Simulation summary

harmonic transition-state theory on RPBE//rev-vdW-DF2 gives the reaction Hf(CH3O)(MeCp)2(CH3)* → Hf(CH3O)(MeCp)(CH3)* + (MeCp)* on Hf/N-terminated HfN(100) (remark: only an estimate, as no saddle converged; the reactant is unbound in this method, so this means little) a log10 of the forward rate coefficient in s⁻¹ at 200 °C of 10.5, a log10 of the forward rate coefficient in s⁻¹ at 300 °C of 11.0 and a log10 of the forward rate coefficient in s⁻¹ at 400 °C of 11.3.
r2SCAN+rVV10//rev-vdW-DF2 predicts that TiCl4 adsorbed on Al-terminated Al3Ti(110) precovered with 17.1 H per nm² (1.4 nm² cell) (remark: the same calculation in rev-vdW-DF2 missed its lab check on clean surfaces; an adsorbed state may be short-lived; the search may have missed a lower arrangement of the layer; it binds differently on the clean surface) has a change in E_ads with respect to the pristine surface (positive = less strongly bound) of 0.88 eV.
PBEsol ΔSCF on r2SCAN geometries predicts that the Na_Sr defect in tetragonal SrTiO₃ (charge -1, atom: O with 2 Ti at 1.92 to 1.95 Å, 1 Na at 2.71 Å and 3 Sr at 2.73 to 2.84 Å, 2.7 Å from the defect) (remark: such values missed their lab check) has an O 1s core-level shift relative to the same site in the perfect crystal of 0.03 eV and an O 1s core-level shift with respect to the site-averaged pristine bulk value of 0.03 eV.
PBEsol ΔSCF on r2SCAN geometries gives an O atom (bonded to 3 Hf at 1.99 to 2.04 Å; 2.5 Å from the defect's centre; 4.7 Å into the amorphous HfO2 from the electrode's outer plane) at an O vacancy (3.8 Å into the amorphous HfO2 from the electrode's outer plane) in a stack of metal-insulator-metal stack (amorphous HfO₂, Ti₃AlC(001) electrodes) (remark: atoms' shifts narrowly missed their lab check; one small model of the interface; the stack's own moments are left out; the oxide's binding energies are probably too high) an O 1s CEBE (zero at EF, scale calibrated to one measured line) of 531.26 eV.
hybrid DFT (HSE06) predicts that the (Si_In + O_P) complex in InP (charge +1, spin 1/2, about Cs symmetry, nucleus: P with 4 In at 2.54 to 2.57 Å, 2.54 Å from the atom with the most spin, mean of 2 alike) (remark: this charge is never the stable one; the isotropic part lacks core polarization) has an eigenvalue of A(³¹P) closest to zero of 54.5 MHz, an intermediate-magnitude principal value of the ³¹P hyperfine tensor of 56.3 MHz and a largest-magnitude eigenvalue of A(³¹P) of 103 MHz.
RPBE gives diffusion of the interstitial F along the (131) twin boundary in C54 TiSi2 (with a the shortest axis and c the longest) (remark: not checked against measurements) a migration barrier along [10-1] of 0.93 eV and an activation energy for in-plane migration normal to [10-1] of 1.13 eV.
r2SCAN+rVV10 gives the short-circuited IrO₂(100)/Pca2_1-Hf₀.₅Zr₀.₅O₂(001)/IrO₂(100) heterostructure with each electrode terminated by its O plane (8 cation planes thick, ordered alloy, rutile IrO2 strained to fit the film, abrupt single-domain model, polarization counted from cubic fluorite, with 1/2 O removed for each outermost cation at its top interface, polarized toward the top interface) (remark: not checked against measurements; an electrode reconstructed; the film became distorted at an interface) a ratio of the out-of-plane polarization in the middle of the film to that of the bulk of 58 %.
r2SCAN ΔSCF on r2SCAN+rVV10 geometries predicts that an O atom (bonded to H and C, and to Al of the surface; donating 2 H bonds to O) of intact adsorbed acetylacetone (enol) on clean α-Al₂O₃(1-102) slab (θ = 0.82 nm⁻²) (remark: not checked against measurements; at best metastable, as a reacted form is lower) has a ΔBE of O 1s with respect to O bonded to H and C in isolated gas-phase acetylacetone of 1.27 eV, an initial-state part of the O 1s shift (relative to O bonded to H and C in gaseous Hacac) of 2.28 eV and a final-state (screening) part of the O 1s shift (relative to O bonded to H and C in gaseous Hacac) of -1.01 eV.
LAK on r2SCAN geometries gives crystalline BAs (F-43m) containing 6.25 Mg_B impurities per hundred B sites (2.3×10²¹ cm⁻³) (regularly spaced neutral dopants, constrained to the pristine r2SCAN cell, no SO coupling) (remark: not checked against measurements) a spectral weight retained by the unfolded band at EF of 54 %, a Mg character of the band at the Fermi surface of 3.7 % and a host band weight on the substitution site before doping (at the Fermi surface) of 2.8 %.
detailed balance with unit sticking on rev-vdW-DF2 gives SiCl3OC(CH3)(CHC(CH3)(O)) adsorbed on Sc/Si-terminated ScSi(010) (axes c < a < b) (remark: this method missed its lab check on binding energies; a lower, chelated state may have been missed) a log10(kd/s⁻¹) for desorption at 200 °C of -16.7, a log10(kd/s⁻¹) for desorption at 300 °C of -10.5 and a log10(kd/s⁻¹) for desorption at 400 °C of -6.2.
r2SCAN+rVV10 predicts that the reaction GeH3SiH3(g) → GeH2SiH3* + H* (dissociative adsorption) at neighbouring atoms of two dimers in one row (bare Si and bare Si) on clean 2×1-reconstructed Si(001) (A_cell = 2.36 nm²) has a post-reaction bond distance R(Ge-Si) of the newly formed bond of 2.38 Å and a post-reaction bond distance R(H-Si) of the newly formed bond of 1.50 Å.
RPBE predicts that a supported Al_3 cluster on bare TaC(100) (without surface reaction) (remark: the same calculation in r2SCAN+rVV10 missed its lab check) has a heaped or upright minus flat-lying energy difference of 0.83 eV.
HSE06-D3(BJ) on r2SCAN+rVV10 geometries predicts that a SnSSe (S-Sn-Se from the bottom) on PtSe₂ bilayer in AbC CbA stacking (stacking sequence read from the bottom up, capital letters denote anions, lattice-matched by strain) (remark: not checked against measurements; sensitive to the layer spacing, which this method didn't relax) has a ΔE vs. AbC AcB stacking of 134.38 meV per unit cell.
LAK on r2SCAN geometries predicts that an O atom (bonded to 2 In and 2 Zn; to 2 In and 3 Zn without the defect; 3.30 Å from the defect) at an O vacancy (charge 0; the missing O was bonded to 1 In and 3 Zn; nearest metals Zn at 1.7 Å, In at 2.4 Å, Zn at 2.4 Å, Zn at 2.7 Å and Zn at 3.0 Å) in a-In-Zn-O (cation ratio In:Zn = 1:2) (remark: such values missed their lab check; a learned potential made the glass) has a NQCC C_Q for ¹⁷O of 1.73 MHz.
DFT (r2SCAN) gives interstitially incorporated Co in amorphous La₂Hf₂O₇ (net charge +2, Fermi energy at midgap, cell average over ground-state sites) (remark: not checked against measurements; a learned potential made the glass; the glass settled further in some cells) a solution energy with respect to elemental bulk Co of 0.74 eV and a solution energy relative to a free Co atom of -3.89 eV.
DFT (r2SCAN) gives a freestanding 1.27-nm-thick (110)-oriented thin film of TiAl [P4/mmm, #123] (9-layer film with Al termination top and bottom, indexed on the four-atom cell, 300 K, I ∥ [001]) (remark: not checked against measurements; a lower magnetic state may have been missed) a Sharvin conductance per width GSh/W at a Fermi-level offset of -0.2 eV of 9.40 G₀/nm, a Sharvin conductance per width GSh/W at a Fermi-level offset of -0.1 eV of 9.37 G₀/nm, a Sharvin conductance per width GSh/W at a Fermi-level offset of +0.1 eV of 8.62 G₀/nm and a Sharvin conductance per width GSh/W at a Fermi-level offset of +0.2 eV of 9.86 G₀/nm.
DFT (r2SCAN) gives a Ga atom (neighbours O at 1.89, 1.96, 1.98 and 2.08 Å; H at 1.63 Å; nearest metal Ga at 2.96 Å; 1.63 Å from the defect) at an O vacancy with one H 3.9 Å away (charge -1; as H on metal; the missing O was bonded to 1 Ga and 3 Zn; the metals nearest to the vacant site are Zn at 1.5 Å, Zn at 1.6 Å, Zn at 1.8 Å, Zn at 2.0 Å and Zn at 3.3 Å) in amorphous Ga-Zn oxide (Ga:Zn = 1:2) (remark: not checked against measurements; a learned potential made the glass; metals trap two of the electrons, and in HSE06 such forms are almost never as stable as charge +1; without the cell's charged background, about 0.2 eV higher per unit of positive charge; with the core hole its sign may differ) an initial-state Ga 1s core-level shift (CLS) from the mean Ga binding energy in the defect-free film of 0.23 eV and an initial-state Ga 1s core-level binding energy shift relative to the same atom in the defect-free structure of 0.09 eV.
harmonic transition-state theory on r2SCAN+rVV10//rev-vdW-DF2 gives the step MoF₅* + H* → MoF₄* + HF* on Mo₅Si₃(110) with Si termination (remark: the same calculation in rev-vdW-DF2 missed its lab check on barriers; a much lower path may exist) a log10 of the site-normalized forward rate constant in s⁻¹ at unit coverages, 200 °C of -13.5, a log10 of the site-normalized forward rate constant in s⁻¹ at unit coverages, 300 °C of -8.8, a log10 of the site-normalized forward rate constant in s⁻¹ at unit coverages, 400 °C of -5.5 and a 300 °C reverse rate constant per site at unit coverages, log10(k/s⁻¹) of 2.9.
r2SCAN + harmonic transition-state theory predicts that a dangling bond on a Si atom back-bonded to two Si atoms and one O atom near the HfO₂/SiO₂/Si(001) interface (model 2) (0.5 Å into the Si from interface 4, the lower (001) face of Si against SiO2, total charge 0, reaction: Si-H → H in one of that atom's back bonds) (remark: one path at one site in one model; only H's modes are counted; no tunnelling; the same calculation in HSE06 missed its lab check) has a ratio of forward rate constants for H and D, kf(H)/kf(D), at 125 °C of 1.8 and a ratio of forward rate constants for H and D, kf(H)/kf(D), at 400 °C of 1.6.
rev-vdW-DF2//r2SCAN+rVV10 predicts that the reaction Br(g) → Br(surface) on GaAs(110) + 1.5 Br/nm² (adsorbed on the bare surface) (1.35 nm² slab cell) (remark: r2SCAN+rVV10 missed its lab check on metals) has an integral reaction energy at this coverage, averaged from zero coverage of -2.57 eV.
LAK on r2SCAN geometries predicts that substitutionally Ga-doped w-CdS (P6_3mc), Ga on 6.25% of the Cd sites, 1.2×10²¹ cm⁻³ (periodic doping, neutral charge state, lattice vectors held at pristine r2SCAN+rVV10 values, SOC off) (remark: not checked against measurements) has a rigid-band Fermi level above the CBM of the pristine host at the same electron density of 1.285 eV and a Fermi-level density of states N(EF) for the same number of electrons in rigid host bands of 2.3e+21 per eV per cm³.
hybrid DFT (HSE06) predicts that interstitial O near the interface of HfO2 on Si(001) (0.9 Å into the Si from interface 2, the lower (001) face of Si against HfO2, bonded to 2 Si at charge 0, bonded to 2 Si at charge -2) (remark: one site in one model; one charge is only metastable; its rebonding leaves an atom further out short of a bond; this method missed its lab check) has a (0/-1) charge transition level above the Si VBM of 3.52 eV, an energy from the 0/-1 defect level up to the conduction band minimum of silicon of -2.39 eV, a 0/-1 CTL referenced to the VBM of amorphous HfO₂ of 6.38 eV and an EC − Et (0/-1, a-HfO₂) of -0.82 eV.
PBEsol on HSE06 geometries gives Al on Hf's site next to Ta on Hf's site in HfO2 [Pca21] (charge +1, spin 1/2, about C1 symmetry, nucleus: Ta with 7 O at 1.93 to 2.26 Å, part of the defect, 4.19 Å from the atom with the most spin) (remark: the electron may be partly the host's own) a Voronoi spin population of the atom of 0.000 electrons.
HISS gives the (Va_Ga + N_O) complex in beta-Ga₂O₃ [C2/m, #12] (4 O around the Ga site (mean 1.84 Å) and 3 Ga around the O site (mean 1.87 Å), M = 1 μ_B for charge +1, 2 μ_B for charge 0, charge +1 in its metastable form) (remark: it has rearranged away from the named sites; the same atoms are lower as another defect; one charge is never the lowest (negative U); the host also self-traps holes; such values missed their lab check) a vertical emission energy for radiative capture of a hole by the defect in charge state 0 of 0.77 eV.
r2SCAN+rVV10 predicts that atomic N adsorbed on α-quartz SiO2(0001) with 9.7 F per nm² (θ = 0.70 nm⁻²) (remark: at best metastable, as a reacted form is lower in r2SCAN+rVV10) has an E_def,surf of 0.00 eV, an interaction energy of adsorbate and substrate frozen in their adsorbed geometries of -0.09 eV, a non-local van der Waals contribution to the adsorption energy of -0.06 eV and a ΔZPE_ads of 0.01 eV.
CCSD(T)//ωB97X-D3(BJ) gives the gas-phase ligand-exchange reaction Al(CH₃)₂Cl + TiCl₄ → Al(CH₃)Cl₂ + Ti(CH₃)Cl₃ (remark: not checked against measurements) a heat of reaction ΔH at 298 K of -1.7 kJ/mol.
HISS gives O_i near the a-ZrO₂/a-SiO₂ interface (0.4 Å into the amorphous ZrO2 from interface 1, bonded to 1 O + 1 Zr at charge +2, bonded to 1 Si + 1 Zr at charge -2, Fermi level at the VBM of amorphous ZrO2, against O2 molecules) (remark: one site in one model; includes a wider rearrangement of the stack; not converged with the cell's size; not checked against measurements) a formation energy of the +2 charge state of -1.15 eV, a formation energy of the +1 charge state of -0.19 eV, a formation energy of the 0 charge state of 1.52 eV, a formation energy of the -1 charge state of 3.60 eV and a formation energy of the -2 charge state of 5.19 eV.
r2SCAN molecular dynamics gives one impact of a neutral 25 eV O atom on clean Ru(0001) surface (normal impact on a slab at 0 K, aimed 0.1 Å away from the topmost Ru, with a top Ru atom 0.10 Å off the incident axis and another Ru, 2.0 Å deep, 1.48 Å off it, signed depth from the topmost host atom, negative outward) (remark: the pseudopotentials make the closest collision's repulsion too high; one trajectory, not a mean) a r(projectile–nearest atom) at t = 0.5 fs of 3.06 Å, a r(projectile–nearest atom) at t = 4.1 fs of 2.43 Å, a r(projectile–nearest atom) at t = 7.6 fs of 1.79 Å, a r(projectile–nearest atom) at t = 11.9 fs of 1.12 Å, a r(projectile–nearest atom) at t = 12.5 fs of 1.10 Å and a r(projectile–nearest atom) at t = 17.8 fs of 1.89 Å.
r2SCAN+rVV10//rev-vdW-DF2 gives SiH₃CH₃ on Ru/Si-terminated CsCl-type RuSi(110) precovered with 7.2 Cl atoms per square nanometre (slab cell with a surface area of 0.97 nm²) (remark: the same calculation in rev-vdW-DF2 missed its lab check on clean surfaces; the layer rearranges into a higher form than its reference, and a lower one may exist; it may split as it lands) a change in E_ads with respect to the pristine surface (positive = less strongly bound) of 0.80 eV.
r2SCAN on r2SCAN+rVV10 geometries predicts that the reaction Hf-O + CH3OH → Hf-OCH3 + H-O of one molecule with one Hf-O bond in amorphous-phase HfSiO₄ (one site selected for low TS energy, d(Hf–O) = 1.98 Å, ∠Hf–O–Si = 142°, attacked Hf with 6 O neighbors, leaving O with 1 Si and 1 Hf) (remark: not checked against measurements; a learned potential made the glass; other bonds change too; the search is unsure in glasses with a metal) has an encounter complex energy relative to the infinitely separated molecule and glass of -0.51 eV.
HSE06 + a hydrogenic model with r2SCAN's band mass gives Ge on Bi's site in BiSbTe3 [P2/m] (an ordered alloy) (remark: an unsure finite-size correction; spin-orbit coupling matters here, and is left out; this method missed its lab check) a (0/−) thermodynamic transition level above the valence band edge of 0.00 eV and a (0/−) thermodynamic transition level below the conduction band edge of 0.63 eV.
r2SCAN on HSE06 geometries predicts that Al on Si's site next to Mg on Si's site in 4H-SiC [P63mc] (4H polytype, charge -1, spin 1, on the hexagonal site of Si and the quasi-cubic site of Si, about Cs symmetry, nucleus: C with 3 Si at 1.85 to 1.86 Å and 1 Al at 1.99 Å, 3.01 Å from the atom with the most spin) has a Voronoi spin population of the atom of 0.072 electrons.